TiSn$_{3}$S$_{7}$Se in R3m, -2% uniaxial strain along [0001] / DFT-r2SCAN / conduction-band effective mass: 0.57 m_0
Cs$_{2}$PbTe$_{2}$ in Ibam, -1.2% biaxial strain in the (001) plane / DFT-HSE06 (remark: doubtful) / conduction-band effective mass: 1.09 m_0
Na$_{2}$InBO$_{4}$ in I$\bar{4}$ / PBEsol+D3 / conduction-band effective mass: 0.41 m_0
Al$_{6}$Sn$_{5}$ in R$\bar{3}$c / DFT-PBEsol (remark: doubtful: the gap is so narrow that the bands may be inverted) / conduction-band effective mass: 0.18 m_0